Calculated properties

compound	space group	case	functional	result
CsSmS₂	P6₃/mmc, No. 194	-	PBEsol+SOC	density of states within about 0.4 eV of the Fermi level 1.631 states/eV per atom; largest spin moment on one atom 5.103 μB; largest orbital moment on one atom, in size 2.019 μB
Ta₂NbMoB₄	Amm2, No. 38	neutral vacant B site (site 2 of 3), periodic cell with 24 atoms	PBEsol	density of states within about 0.4 eV of the Fermi level 0.247 states/eV per atom